First-principles data

[WC] ordered WTe1.5S0.5, nanosheet (remark: doubtful): electron affinity = 3.4 eV
[GGA-PBEsol] cadmium metaarsenate (CdAs2O6) (P-31m), (11-20)-oriented surface, 7.3-Å-thick slab: electron affinity = 6.1 eV